Calculated properties

formula	space group	system	method	electron affinity (EA) [eV]
AlScO3(11-20) slab	R3c	5.1 Å thin film	vdW-DF-C09	2.8